Crystal  Space group  System  Theory  Remark  Result  measured
SrRuPb2O6  R-3  -  HSE06  -  density of states within about 0.2 eV of the Fermi level 0.181 states/eV per atom; spin polarisation near the Fermi level 99.97 %; largest spin moment on one atom 1.563 μB  -
ordered Ge0.625Sn0.375  P-4m2  -  rSCAN  -  density of states within about 0.2 eV of the Fermi level 0.054 states/eV per atom  -
Sr2TaNbO7  Cm  under biaxial strain of -1.5% in the (001) plane  PBEsol  -  volume 17 Å³ per atom  -
ordered HgS0.4Te0.6  Imm2  -  r2SCANh  -  computed band gap 0.0 eV  -
AuCu6Ge  P-6m2  -  LDA  -  density of states within about 0.2 eV of the Fermi level 0.331 states/eV per atom  -
MgGa2O4  R3m  -  mBJ  -  computed smallest direct gap 4.747 eV  -
Cs2K3NaH4F2  C2  -  HSE06+BSE  -  binding energy of the lowest direct exciton 0.986 eV; energy of the lowest bright exciton 3.288 eV; refractive index at 589 nm with excitons 1.861  -
InGa3AsSb3  Cm  P = 3 GPa  PBEsol  -  computed band gap 0.0 eV  -
PtGaSi  P4/nmm  -  r2SCAN  -  formation energy -0.6 eV per atom  -
InTaO4  C2/m  -  r2SCAN  -  computed smallest direct gap 4.673 eV  -
LiCuGa2Se4  I-42m  uniaxially strained by +1% along [100], zero transverse strain  BEEF-vdW  -  energy relative to the unstrained cell 0.453 meV/atom; uniaxial stress, positive in tension 0.651 GPa  -
InGaZnO4  R3m  +2% [0001] uniaxial strain  v2-sregTM  -  computed smallest direct gap 1.263 eV  unstrained InGaZnO4 (R-3m): band gap 3.5 eV (single crystal)
CaLuGaSi  Amm2  -  PBEsol  -  density of states within about 0.2 eV of the Fermi level 0.692 states/eV per atom; shear modulus (Hill average) 47.09 GPa; Young's modulus (Hill average) 114.5 GPa; Drude plasma energy (mean over directions) 3.379 eV; resistivity times mean free path, ρλ (mean over directions) 15.68 10⁻¹⁶ Ω m²; Poisson's ratio (Hill average) 0.216  -
Rb2AgAsF6  Fm-3m  -  r2SCAN+D3(BJ)-ATM  -  computed band gap 2.7 eV  -
Ga2AlBP4  P-42m  -  GFN1-xTB (tight binding)  -  lowest optical phonon at the zone centre (negative if imaginary) 91.13 cm⁻¹  -
MnIrCoGe  F-43m  P = 6 GPa  PBEsol+SOC  -  net magnetic moment 1.2 μB per atom  -
BaSrAl3GaO8  P3  -  PBEsol  doubtful: the cell and its end members may not have kept one structure  energy of mixing from BaSrAl4O8 and BaSrGa4O8 in the P-31m structure 1.038 meV/atom  -
RbAg3Te2  P-3m1  -  HSE06  -  computed smallest direct gap 2.723 eV  -
Pb3Zn3Te5Se  Cm  -  SCAN0  -  computed band gap 1.7 eV  -
NbSi  P2_13  -  LDA  doubtful: it includes the strain energy of another functional's geometry  energy relative to the Cmcm structure 106.9 meV/atom  -
NaBe4As3  R-3m  -  HSE06  doubtful: it includes the strain energy of another functional's geometry  formation energy -0.3 eV per atom  -
LiO  P42/mnm  -2% biaxial strain in the (001) plane  PET-MAD-S 1.6 (machine-learned potential)  -  energy relative to the unstrained cell 1.433 meV/atom; mean in-plane stress, positive in tension -1.174 GPa  -
alpha-Bi2Se3  -  uniaxially strained by -4.5% along [0001], zero transverse strain  rVV10  -  energy relative to the unstrained cell 10.48 meV/atom; uniaxial stress, positive in tension -2.701 GPa  -
TlBiTe2  R3m  -  HISS  -  computed smallest direct gap 1.025 eV  -